Computed values

| crystal | case | theory | remark | Arrhenius activation energy of the reaction from the adsorbed state at 250 °C [eV] | base-10 logarithm of the unimolecular rate constant from the adsorbed state in s⁻¹ at 250 °C | common logarithm of the rate coefficient for the reverse process (per second) at 250 °C | log10 of the reaction probability at 250 °C |
|---|---|---|---|---|---|---|---|
| a-SiO2 with an OH site density of 4.1 sites/nm² | reaction O-H* + HfCp(OMe)3 → O-Hf(C5H5)(OMe)2* + MeOH (HfCp(OMe)3 = (cyclopentadienyl)trimethoxohafnium) at a full inhibitor layer of acetic acid (bound by AcOH + OH* → C2H3O2* + H2O; 3.4 per nm²), A = 1.45 nm², P = 10 Pa | transition-state theory on rev-vdW-DF2//r2SCAN+rVV10 | not checked against measurements; one patch of a glass that a learned potential made; the slab has a lower form; with estimated vibrations | 0.51 | 8.2 | 10.8 | -9.4 |